{"compound": "shandite-type Rh3Pb2Se2", "system": "r2SCAN lattice parameters and atomic positions", "method": "r²SCAN + Boltzmann transport with a constant relaxation time", "remark": "this method missed its lab check on Hall coefficients for a constant mean free path; the mean Hall coefficient's sign depends on the scattering that is assumed", "ordinary low-field Hall coefficient R_H for B ∥ a at 295 K (negative for electrons) [×10⁻¹⁰ m³/C]": 2.88, "295 K low-field ordinary Hall coefficient (B along c, electrons negative, holes positive) [×10⁻¹⁰ m³/C]": 4.74, "direction-averaged ordinary low-field Hall coefficient R_H at 295 K (negative for electrons) [×10⁻¹⁰ m³/C]": 3.50}